{"formula": "Nb3Ir", "sg": "Pm-3n", "xc": "SevenNet-0 (machine-learned potential)", "ΔHf [eV/atom]": -0.40}
{"formula": "CN₂Ti₃", "sg": "#139", "xc": "rev-vdW-DF2", "ΔHf [eV/atom]": -1.64}
{"formula": "C₂HfSi", "sg": "#115", "xc": "PET-OMat-S+D3(BJ) (machine-learned potential)", "ΔHf [eV/atom]": -0.03}
{"formula": "TiRuCN", "sg": "P3m1", "xc": "MACE-MPA-0 (machine-learned potential)", "ΔHf [eV/atom]": -0.37}